DFT-PBEsol predicts that the wurtzite mercury selenide(10-10) surface (7.5-Å-thick slab) has a ⟨d_NN⟩ of 2.589 Å, a distance between the top and bottom atomic planes of the slab of 5.475 Å and a min. internuclear distance of 2.549 Å.
DFT-r2SCAN predicts that the LaZnSbO(100) surface [P4/nmm, no. 129] (4.2-Å-thick slab) has a ⟨d_NN⟩ of 2.419 Å, a distance between the top and bottom atomic planes of the slab of 3.250 Å and a min. internuclear distance of 2.235 Å.
DFT-PBEsol gives the (010) surface of BaSr4O5 [Immm] (5.2 Å film) a ⟨d_NN⟩ of 2.416 Å, a distance between the top and bottom atomic planes of the slab of 3.163 Å and a min. internuclear distance of 2.382 Å.
DFT-PBEsol gives the LiCaGaAs2(11-20) surface [P3m1, no. 156] (4.2-Å-thick slab) a ⟨d_NN⟩ of 2.510 Å, a distance between the top and bottom atomic planes of the slab of 2.459 Å and a min. internuclear distance of 2.370 Å.